DFT results

Q: What does DFT-PBEsol give for the (110) intermetallic YNbPd surface in I4mm, No. 107 (t_film = 4.6 Å)?
A: The surface energy is 1.34 J/m2.

When bulk HfN (Fm-3m) is measured, the band gap is 0 eV (a metal, no gap).
Q: What does DFT (LDA) give for the (001) rock-salt hafnium nitride surface in Fm-3m, No. 225 (t_film = 8.9 Å)?
A: The calculated E_g is 0.00 eV.

Task: estimate the DFT-r2SCAN result for a substitutional nitrogen impurity at the oxygen site (N_O) in rutile titanium dioxide in P42/mnm, No. 136 (biaxial ε_∥ = -1.2% on (001), doping level 1/16) (remark: doubtful: it includes the strain energy of another functional's geometry).
Answer: substitution energy E_sub 5.04 eV

Task: estimate the SCAN result for a neutral germanium-site vacancy (V_Ge) in Si2CGe in P-4m2, No. 115 (32 atoms per supercell, pure elements as reference) (remark: doubtful: it includes the strain energy of another functional's geometry).
Answer: defect formation energy 0.79 eV

Task: estimate the PBE+D3(BJ) result for the (001) rock-salt aluminum arsenide surface (t_film = 10.5 Å) (remark: doubtful: it includes the strain energy of another functional's geometry).
Answer: surface energy 0.68 J/m2

Q: What does PBE+D3(BJ) give for a sheet of AlVSe4 in P2/m (1 layer)?
A: The electron spin polarization in an energy window around E_F is 38.15 % and the maximum atom-resolved spin moment is 0.183 Bohr magnetons.

Q: What does DFT-r2SCAN give for the (001) surface plane of InSb (indium antimonide) in Pa-3, No. 205 (t_film = 7.9 Å)?
A: The surface energy is 0.33 J/m2.

Q: What does DFT-PBEsol give for Ba4HfZrPb2O12 in I4/mmm, No. 139?
A: The bulk modulus is 143 GPa.

Experimentally, ScN (Fm-3m) has a density of 4.298 g/cm³ (X-ray).
Q: What does DFT-PBE give for layered hexagonal scandium nitride?
A: The calculated density is 3.604 g/cm3, the nearest-neighbor distance averaged over all atoms is 2.154 angstrom and the average distance between Sc and its 4 nearest neighbours is 2.179 angstrom.

Q: What does DFT-PBE give for TiZrO4 (titanium zirconium oxide) in I-4m2, No. 119?
A: The frequency of the highest optical mode at Γ in the computed cell is 809.3 cm⁻¹.

Task: estimate the PET-OMAD-S (machine-learned potential) result for intermetallic Ba3Sr in Fm-3m, No. 225.
Answer: average volume per atom 56.2 A^3/atom

Q: What does DFT (LDA) give for Mg4Ti2SiGeO12 in R3, No. 146?
A: The hole conductivity effective mass (directional harmonic mean) is 1.627 mₑ.

Q: What does DFT-PBE give for Zr2InC MAX phase in P63/mmc (remark: doubtful: it includes the strain energy of another functional's geometry)?
A: The heat of formation is -0.75 eV/atom.

Q: What does DFT (LDA) give for Si3GeN4O2 in P1, No. 1 (remark: doubtful: it includes the strain energy of another functional's geometry)?
A: The heat of formation is -1.75 eV/atom.

Q: What does DFT-PBEsol give for As substituting for Pb (next to 1 C) in a sheet of Pb3Si2C3 (16.7% As) (remark: doubtful)?
A: The E_vac − E_F is 3.93 eV.

Q: What does DFT-PBE give for TaVNbWO8 in Imm2, No. 44 (remark: doubtful: it includes the strain energy of another functional's geometry)?
A: The heat of formation is -2.37 eV/atom.

Q: What does DFT-r2SCAN give for the (0001) hexagonal sodium bismuthide surface in P63/mmc, No. 194 (t_film = 4.8 Å)?
A: The nearest-neighbor distance averaged over all atoms is 3.087 angstrom and the film thickness measured between the outermost atomic centers is 3.047 angstrom.

Task: estimate the DFT-PBE result for a neutral titanium-site vacancy (V_Ti) in KLaTi2O6 (potassium lanthanum titanium oxide) in Amm2, No. 38 (30 atoms per supercell, pure elements as reference).
Answer: defect formation energy 14.23 eV

Q: What does SCAN give for a substitutional nitrogen impurity at the oxygen site (N_O) (next to 2 Ta) in Pb2ZrTaO6 (lead zirconium tantalum oxide) in P4/mmm, No. 123 (x_N = 16.7%)?
A: The D(E) averaged from about 0.4 eV below to about 0.4 eV above E_F is 0.001 states/eV per atom.

Measurements on C (Fd-3m) find a = 3.567 Å (diamond, 300 K) and a density of 3.52 g/cm³ (diamond, natural).
Task: estimate the DFT-PBE result for C in Fd-3m.
Answer: a 3.568 angstrom, calculated density 3.513 g/cm3, nearest-neighbor distance averaged over all atoms 1.545 angstrom and average distance between C and its 4 nearest neighbours 1.545 angstrom

Measurements on bulk SiO2 (quartz, P3121) find a band gap of 9.0 eV (approximate).
Q: What does DFT-HSE06 give for the (10-10) surface plane of low quartz (silica) (t_film = 11.4 Å) (remark: doubtful: the cell's symmetry or starting geometry may have kept it from a lower structure)?
A: The calculated E_g is 4.27 eV.

Q: What does vdW-DF-cx give for Sn4As3P in Pm-3m, No. 221?
A: The D(E) averaged from about 0.4 eV below to about 0.4 eV above E_F is 0.368 states/eV per atom.

Task: estimate the DFT-PBEsol result for C substituting for N in gamma-Ge3N4 in Fd-3m (6.25% C) (remark: doubtful).
Answer: total spin magnetic moment of the cell 0.499 Bohr magnetons and maximum atom-resolved spin moment 0.074 Bohr magnetons

Task: estimate the HSE06@PBE result for the (100) surface of Zn4Se2TeS in I-42m (8.5 Å film).
Answer: CBM depth below vacuum 3.77 eV